Calculated properties

Crystal, Symmetry, Case, Method, Electronic density of states near the Fermi level (within about 0.4 eV) [states/eV per atom]
ZrCo2BSi, I4mm, -, r2SCAN+SOC, 0.458
NaRuO2, Pnnm, -, r2SCAN meta-GGA, 0.503
HfZr3Sb2As2, P3m1, -, HSE12, 0.218
TaTiWMo5, P42/mmc, -, optB88-vdW, 0.660
Cu9ZnGa2, P4/mmm, "neutral Cu vacancy (site 1 of 4), 48-atom cell", r2SCAN meta-GGA, 0.276
Ta4VN5, P-6m2, "neutral B in an interstitial position, periodic cell with 40 atoms", HSE06 hybrid DFT, 0.128
Cr6PdRh, Pm-3, -, LDA (VWN), 1.323
CaMgAg5, I-4m2, -, DFT (PBEsol), 0.362
SrAl, Cmcm, "neutral Al vacancy (4-fold site), 32-atom cell", r2SCAN meta-GGA, 0.661
AlB2-type ScB2, P6/mmm, "V substituting for Sc, 1 in 8", optB88-vdW, 0.267
VB3, C2/m, "Ga dopant on a B site (4-fold site), 1 out of 18", r2SCAN meta-GGA, 0.194
C15 TiCo2, Fd-3m, "Sn dopant on a Co site, 1 out of 16", r2SCAN-L, 1.411